First-principles data

formula & symmetry & system & theory & remark & result \\
\hline
GaAl7N8 & Cm & Pd on Al's site, an ordered alloy, on the 2a site with 4 N neighbours at a mean 1.90 Å & HSE06 & - & d$_{NN}$(Pd–N) at q = +2 1.96 Å; magnitude of the Pd displacement from its lattice site for defect charge +2 0.08 Å; d$_{NN}$(Pd–N) at q = +1 1.99 Å; magnitude of the Pd displacement from its lattice site for defect charge +1 0.05 Å; d$_{NN}$(Pd–N) at q = 0 2.08 Å; magnitude of the Pd displacement from its lattice site for defect charge 0 0.01 Å \\
GaAs(110) terminated by one OH per top Ga and one H per top As & - & etch step *Ga + *AsH2 + HBr(g) → *Ga-Br + AsH3(g) (HBr turning AsH2 into AsH3; once the site has reacted with 1 HBr), surface unit cell of 1.35 nm² & HSE06-D3(BJ)//r²SCAN+rVV10 & not checked against measurements; other bonds change too; the surface is metastable, as it has a lower form & overall reaction energy at the most favorable site found, separated reactants to separated products -0.27 eV \\
Si-I & - & substitutional Zn adjacent to a Si self-interstitial, total magnetic moment 1 μB for q = +1 and 0 μB for q = 0 & HSE06 & it has rearranged away from the named sites; such values missed their lab check & emission FWHM at 0 K for electron capture in charge state +1 0.04 eV; full width at half maximum of the emission band at 0 K for hole capture at charge 0 0.04 eV \\
monoclinic HfO$_{2}$ & P2$_{1}$/c & substitutional W impurity at the Hf site adjacent to the O vacancy, charge -1, spin 3/2, on the O site with 3 Hf at a mean 2.08 Å, about C1 symmetry, nucleus: Hf with 7 O at 2.05 to 2.25 Å, 3.31 Å from the atom with the most spin & DD-PBE0 on HSE06 geometries & hardly checked against measurements for such a metal; the isotropic part lacks core polarization & Hf-177 isotropic HFCC 5.33 MHz; axial part (A∥ − A$_{iso}$)/2 of the ¹⁷⁷Hf hyperfine tensor -0.16 MHz \\